Simulation summary

| crystal | symmetry | method | highest magnetic moment on any atom [μ_B] | magnetic polarization J [T] | magnitude of the spin polarisation of the Fermi-level density of states [%] | ferromagnetic stabilization energy relative to the lowest competing magnetic order [meV per magnetic atom] |
|---|---|---|---|---|---|---|
| TlVS2 | Amm2 | r2SCAN | 0.98 | 0.00 | 0.00 | -53 |